First-principles data

Formula & System & Functional & IAO partial charge of Sn [e] & Intrinsic atomic orbital (IAO) charge of the catecholato ligand [e] & ⟨q_IAO⟩ of the H₂O ligands [e] & net atomic charge of the most positive H from IAO population analysis [e] \\
\hline
aqueous [Sn(C6H5O2)(H2O)2]⁺ ion & distorted seesaw, singlet, ligand bound by 1 phenolic O and 1 phenolic OH, protonated at coordinated phenolic O; ligand, in any protonation state: catecholate & ωB97M-V/SMD//B3LYP-D4 with no outer waters & 1.21 & -0.53 & 0.16 & 0.439 \\